[HSE06] zinc-blende GaP (space group F-43m), Cl on P's site, in its lowest form at each charge (remark: not checked against measurements): elastic dipole P at charge +2, Fermi level at the valence band maximum, with Pij = P δij (positive for expansion of the host) = 7.2 eV
[r2SCAN] Si, Sb substitutional (Sb(Si)), in its lowest form at each charge: elastic dipole P at charge +1, Fermi level at the valence band maximum, with Pij = P δij (positive for expansion of the host) = 7.3 eV
[RPBE] B2 RuAl, Ru-site In (In(Ru)) (remark: not checked against measurements): diagonal component of the isotropic elastic dipole tensor, P11 = P22 = P33 (positive for lattice expansion) = 10.4 eV
[DD-r2SCAN] zinc blende SiGe, Si-site Mn (Mn(Si)), an ordered alloy, in its lowest form at each charge (remark: not checked against measurements): elastic dipole P at charge -2, Fermi level at the valence band maximum, with Pij = P δij (positive for expansion of the host) = 4.2 eV